First-principles data

gas-phase dissociation GaMeF → GaMe + F by ωB97M-V//ωB97X-D3(BJ) (remark: not checked against measurements) -> bond dissociation energy at 0 K 3.97 eV
gaseous IrOCl3, name: trichlorooxoiridium by PBE0-D3(BJ)//ωB97X-D3(BJ) (remark: not checked against measurements) -> vertical ionization energy 9.93 eV, adiabatic ionization energy 9.84 eV, vertical electron affinity 2.88 eV
β-Si3N4(0001) surface with 6.0 NH2 and 6.0 NH groups per nm², Al atom (in AlCl2; bonded to 2 Cl, and to 3 N of the surface) of the adsorbed product of the step N-H* + AlCl3 → N-AlCl2* + HCl, 0.67 nm⁻² coverage by PBEsol ΔSCF on r2SCAN+rVV10 geometries (remark: not checked against measurements; the product may have lower forms) -> core-level Al 2p3/2 binding-energy shift (relative to Al bonded to 3 Cl in gaseous AlCl3) -4.26 eV
gas-phase reaction GeH2Cl2 → GeHCl2 + H by PBE0-D3(BJ) -> Ge-H distance to the leaving ligand in the reactant 1.519 Å, total Wiberg-Mayer bond order to the leaving ligand 0.91, relaxed force constant of the bond that breaks 281 N/m, Bader charge on the leaving ligand in the reactant -0.29 e, electronic dissociation energy to unrelaxed fragments 341 kJ/mol
theta-alumina, vacancy on the aluminum sublattice next to nitrogen substituting for oxygen, charge +3, at a 3-fold site of O, Cs symmetry, atom: the defect's N, with 3 O as neighbours by DFT-r2SCAN -> single-atom (Einstein) wavenumber (stiffest axis, with all other atoms held) 980 cm-1, single-atom (Einstein) wavenumber (middle axis, with all other atoms held) 899 cm-1, single-atom (Einstein) wavenumber (softest axis, with all other atoms held) 583 cm-1
gaseous Hf(CH3O)(MeCp)2(CH3) by ωB97X-D3(BJ) -> dipole moment 1.67 D
gallium phosphide (GaP), vacancy on the phosphorus sublattice next to nitrogen substituting for phosphorus, lowest-energy configuration for each charge state by DFT-r2SCAN (remark: not checked against measurements) -> transition level above valence band (+1/-1) 0.81 eV, pressure coefficient of the transition level's height above the valence band (+1/-1) -41 meV/GPa, pressure coefficient of the transition level's depth below the conduction band (+1/-1) 22 meV/GPa
HfO2 in the polar orthorhombic Pca2_1 structure with Al replacing 6.25% and Si replacing 3.12% of the cations, charge-balanced by vacancies on 1.56% of the O sites, fully relaxed Hf29Al2SiO63 supercell, one special quasi-random structure by DFT-r2SCAN (remark: not checked against measurements) -> lattice constant a 5.255 Å, lattice constant b 4.983 Å, lattice constant c 5.036 Å
gallium- and vanadium-doped TiO2 anatase (1 Ga and 1 V in place of titanium in 8 formula units), most stable configuration found, cell and ions fully relaxed, P-42m symmetry, ideal anatase axes (a ≤ b) by PBEsol on r2SCAN+rVV10 geometries (remark: not checked against measurements) -> mean Born effective charge of V along a 6.47 e, mean Born effective charge of V along b 6.47 e, mean Born effective charge of V along c 6.32 e, mean Born effective charge of O along a -3.13 e, mean Born effective charge of O along b -3.13 e, mean Born effective charge of O along c -2.79 e
H-transfer step from adsorbed CHCHCHC to the Rh(111) surface, CHCHCHC* → CCHCHC* + H* by rev-vdW-DF2 (remark: not checked against measurements) -> reaction energy (each species adsorbed separately) -0.25 eV
the gas-phase ion-pair formation e⁻ + SnH2Br2 → SnHBr2⁺ + H⁻ + e⁻ by r2SCAN-D4//ωB97X-D3(BJ) (remark: not checked against measurements) -> thermochemical threshold energy at 0 K 10.20 eV
Cu2ZrIn (Fm-3m), r2SCAN structure by r2SCAN+SOC + Boltzmann transport with a constant mean free path (remark: the same calculation in r2SCAN missed its lab check) -> ordinary weak-field Hall coefficient at 295 K (negative if electron-like) -2.27 ×10⁻¹⁰ m³/C
an isolated pair of neutral Be and Ca atoms, lowest electronic state found, classical scattering by the repulsive part of the potential, by centre-of-mass energy by scalar-relativistic r2SCAN (remark: not checked against measurements) -> momentum-transfer cross section (at 100 eV) 1.94 Å², momentum-transfer cross section (at 300 eV) 0.924 Å², momentum-transfer cross section (at 1000 eV) 0.354 Å², momentum-transfer cross section (at 3000 eV) 0.128 Å²
fluorinated monoclinic HfO2(-111), with 18.3 F per nm², ligand transfer F* + AlCl(CH3)2 → CH3* + AlFCl(CH3), which hands CH3 to a top Hf atom (originally bonded to 5 F and 3 O; already with 2 CH3 in place of as many F), 1.31 nm² cell by RPBE//r2SCAN+rVV10 (remark: r2SCAN+rVV10 missed its lab check on barriers; a higher saddle may lie on the way; a surface atom is also pulled from its site; the barrier may be largely the molecule's release from another site; the starting surface has a lower form; the surface is metastable, as it has a lower form) -> activation barrier (from the adsorbed state) 0.18 eV, transition-state energy (relative to the separated reactants) 0.24 eV, reverse barrier (from the adsorbed products) 1.17 eV, overall barrier (largest rise from any state to a later one, desorption included) 0.71 eV
clean Ru(0001), reaction HfI4 → HfI3* + I* at a full inhibitor layer of trimethoxy(propyl)silane (bound by Si(nPr)(OMe)3 → SiC6H15O3* + ½ H2; 1.9 per nm²), lateral cell area 1.57 nm², under 10 Pa of gas by transition-state theory on optB88-vdW//r2SCAN+rVV10 (remark: not checked against measurements; from a constrained structure, not a true saddle; other bonds change too; the inhibitors move aside, over an unknown barrier; the top may be a constrained point on the way into the layer; with estimated vibrations) -> log10 of the reverse rate constant in s⁻¹ (250 °C) -8.2
gaseous GaH2Br, name: bromodihydridogallium by r2SCAN-D4//ωB97X-D3(BJ) (remark: not checked against measurements) -> adiabatic ionization energy 10.14 eV, vertical electron affinity 0.44 eV, adiabatic electron affinity 0.93 eV, anion vertical detachment energy 1.87 eV
COOH adsorbed on Ir(111) precovered with 11.6 F per nm², 1.03 nm² cell by rev-vdW-DF2 (remark: this method missed its lab check on clean surfaces) -> formation energy (against H2O(g), CH4(g) and H2(g)) 0.44 eV, change in adsorption energy from the clean surface (positive if weaker) -0.58 eV
Ru + Hg system (two neutral atoms in free space), spin-polarized (unrestricted), lowest state found by scalar-relativistic r2SCAN -> expectation value of S² (2.6 Å apart) 6.02
gas-phase dissociation InH2(NEtMe) → InH2 + NEtMe by ωB97M-V//ωB97X-D3(BJ) (remark: not checked against measurements) -> bond dissociation energy at 0 K 2.67 eV
pristine CoSi2(111) terminated by a complete Si–Co–Si triple layer, C atom (in C8H21N2Si; bonded to 3 C and N; C-C 1.52 to 1.53 Å, C-N 1.52 Å) of reacted SiH2(NHtBu)2 (split into C8H21N2Si (on Co and Si) and H (on Co and Si)), 0.91 nm⁻² coverage by PBEsol ΔSCF on r2SCAN+rVV10 geometries (remark: its lab check passed, but had no case like this; other products may be lower) -> core-level C 1s binding energy (from the Fermi level, calibrated to one measured line) 286.23 eV
gas-phase DEA reaction e⁻ + WO → W⁻ + O by B2GP-PLYP-D3(BJ)//ωB97X-D3(BJ) (remark: not checked against measurements; includes a large, rough spin-orbit shift; a ground state's spin is unsure) -> thermochemical threshold energy at 0 K 6.62 eV
low quartz (silica), vanadium substituting for silicon, charge 0, spin 1/2, about C2 symmetry, nucleus: O with 1 Si at 1.61 Å and 1 V at 1.77 Å, 1.77 Å from the atom with the most spin, mean of 2 alike by r2SCAN on HSE06 geometries (remark: in a test radical the isotropic part was over 25% off the all-electron value) -> isotropic ¹⁷O hyperfine coupling a 1.94 MHz, axial ¹⁷O hyperfine coupling b (A∥ = a + 2b) -6.28 MHz
Mo(NH2)(HI)I3 adsorbed on the Mo/N-terminated (001) surface of β-Mo2N by RPBE//rev-vdW-DF2 (remark: the same calculation in rev-vdW-DF2 missed its lab check; the program warned about an electronic state; some starts fell apart, so it may be short-lived) -> formation energy (against Mo(s), HI(g), NH3(g) and H2(g)) -4.25 eV
rock salt-type GaN:Y (50% of cations), fully relaxed Ga24Y24N48 supercell, one special quasi-random structure by r2SCAN+rVV10 -> volume per cation site 25.70 Å³
monoclinic gallium oxide, zinc substituting for gallium next to beryllium substituting for gallium, charge -1, at a 4-fold site of Ga and a 6-fold site of Ga, C1 symmetry, atom: the defect's Be, with 4 O as neighbours by RPBE at r2SCAN's lattice -> single-atom (Einstein) wavenumber (stiffest axis, with all other atoms held) 667 cm-1
formation of Al* and Br* from AlBr* on an Al3Ta(110) slab with Al termination by harmonic transition-state theory on r2SCAN+rVV10//rev-vdW-DF2 (remark: the same calculation in rev-vdW-DF2 missed its lab check on barriers; the saddle is mainly another motion than the bond's breaking) -> log10 of the backward rate constant in s⁻¹ (300 °C, per site at unit coverages) 8.2, log10 of the reaction probability per collision from the gas (300 °C) 0.0
amorphous InGaZnO4 with a low mass density of 5.53 g cm⁻³, Zn atom (bonded to 4 O at 1.91 to 2.02 Å), pristine structure from quench run 8 by LAK on r2SCAN geometries (remark: such values missed their lab check; a learned potential made the glass) -> quadrupole coupling C_Q of ⁶⁷Zn 21.5 MHz
process e⁻ + MoCl5(NCO) → MoCl5 + NCO⁻ (dissociative attachment, gas phase) by PBE0-D3(BJ)//ωB97X-D3(BJ) (remark: not checked against measurements) -> thermochemical threshold energy at 0 K -1.75 eV
Cu native-oxide surrogate, Cu2O(100) with 5.6 bridging OH per square nanometer, MoOF4 adsorbed, surface cell area 1.43 nm² by r2SCAN+rVV10 (remark: an electron probably moves on adsorption) -> shortest distance from the molecule's Mo to the surface's O 2.48 Å, shortest distance from the molecule's F to the surface's H 1.83 Å, elongation of the molecule's most stretched Mo-F bond on adsorption 6 %, net Bader charge of the adsorbed molecule -0.77 e
Cu occupying Al sites at the (211) twin boundary of θ-CuAl2, antisite on the Al sublattice, 1.3 Å from the boundary plane, areal density 1/0.74 nm⁻² by DFT-r2SCAN (remark: not checked against measurements) -> segregation energy from a substitutional site in bulk CuAl2 (negative if bound) -0.39 eV
gaseous OsMe3⁺, cation of: trimethylosmium by ωB97M-V//ωB97X-D3(BJ) -> ground-state spin multiplicity 3
amorphous In-Ga oxide (In:Ga = 3:1), O atom (bonded to 3 In and 1 Ga at 1.90 to 2.33 Å), defect-free, quenched sample 3 by DFT-r2SCAN (remark: such values missed their lab check; a learned potential made the glass) -> quadrupole coupling C_Q of ¹⁷O -1.77 MHz, field-gradient asymmetry η 0.61